Simulation summary

PBEsol ΔSCF on r2SCAN+rVV10 geometries run on Ir(111), with a quarter layer of O in fcc hollows (2×2), surface Ir atom (bonded to 9 Ir, and to Si of the adsorbate; 1.2 Å below the adsorbate-free surface's top heavy atom) beside reacted SiHCl3 (split into Cl2Si (on Ir and O), H (on O) and Cl (on Ir)), coverage 0.98 per nm² (remark: its lab check passed, but had no case like this; other products may be lower) finished: core-level Ir 4f7/2 binding energy (from the Fermi level, calibrated to one measured line) = 60.59 eV, core-level Ir 4f7/2 binding-energy shift (relative to the substrate's own line) = -0.22 eV